DFT results

Ba₂SrSi₆ (barium strontium silicide) (R3̄); rSCAN (remark: doubtful: it includes the strain energy of another functional's geometry); mixing enthalpy with respect to P3̄m1 BaSi₂ and P3̄m1 SrSi₂: 5.638 meV/atom